DFT results

Task: estimate the r²SCAN result for a MnCo2Ga8(310) slab in Cmmm.
Answer: surface energy 1.07 J/m²

Task: estimate the r²SCAN result for a MgBe2Te3(101) slab in Cc.
Answer: surface energy 0.37 J/m²